Simulation summary

HfZrTaSe6 in Cm, monoclinic, free-standing 2D crystal, 2L
functional: optB86b-vdW
work function: 5.12 eV